Simulation summary

crystal & case & theory & shortest Y-Mo distance [angstrom] \\
\hline
one Y atom on free-standing monolayer 1H-MoSe2 with O in place of one Se of the upper face & at its deepest site & r²SCAN+rVV10 & 2.89 \\